We ran r2SCAN on r2SCAN+rVV10 geometries on a Si atom (bonded to 4 I) of intact adsorbed SiI4 on bare Si(100), with buckled dimers (p(2×2)) (coverage 0.85 per nm²) (remark: at best metastable, as a reacted form is lower; less sure, as electrons probably drifted into a level that the hole pulls down) and found that its Bader charge of Si (with the core hole, counting its charge) is 0.34 e and its adsorbate's gain of Bader electrons with the core hole (which overstates the charge transfer) is 0.63.
We ran r2SCAN on r2SCAN+rVV10 geometries on a surface Si atom (bonded to 4 O, and to O of the adsorbate; 1.5 Å below the adsorbate-free surface's top heavy atom) beside intact adsorbed benzaldehyde on dried a-SiO$_{2}$ with strained, exposed Si atoms and 1.4 free OH groups per nm² (0.69 nm⁻² coverage) (remark: one small patch, and a learned potential made the glass; the surface is metastable, as it has a lower form; at best metastable, as a reacted form is lower) and found that its Bader charge of Si (ground state) is 3.23 e and its Bader charge of Si (with the core hole, counting its charge) is 3.35 e.